Calculated properties

low-density a-InGaZnO$_4$ (ρ = 5.24 g/cm³), O atom (bonded to 2 In, 1 Ga and 1 Zn; to 2 In and 2 Zn without the defect; 2.02 Å from the defect) at an O vacancy holding one H (charge +1; as H on metal; the missing O was bonded to 2 In and 1 Ga; nearest metals In at 2.0 Å, Ga at 2.0 Å, In at 2.1 Å, Ga at 3.0 Å and In at 3.5 Å) by r2SCAN (remark: such values missed their lab check; a learned potential made the glass) => nuclear quadrupole coupling constant C_Q of ¹⁷O 2.66 MHz, EFG asymmetry parameter η 0.59